At the PBEsol level, carbon diffusing along a symmetric Σ3 (112)[1-10] tilt grain boundary in BCC molybdenum (remark: the same calculation in r2SCAN missed its lab check) shows a ΔE for moving the solute from its most stable bulk Mo site to the segregation site (negative = downhill) of -1.33 eV.